* CaAgRuF6 in P42nm: r²SCAN Weiss temperature -0.14 K
* BaNi2S3 in Cmcm, No. 63: r²SCAN density of states effective mass for electrons 5.8 m0, Nc at 300 K 3.5e+20 per cm³, gap to the next-higher conduction band in the same spin channel 0.00 eV, mh* 1.3 m0, density-of-states mass md* for holes 1.9 m0, effective density of states for holes at T = 300 K 6.7e+19 per cm³
* RuSiON5H12F7 in Pc: r2SCAN+rVV10 theoretical direct band gap 3.23 eV
* Rh8GeSb2 in Immm, No. 71: r²SCAN resistivity–mean free path product along the worst axis 31.7 ×10⁻¹⁶ Ω m²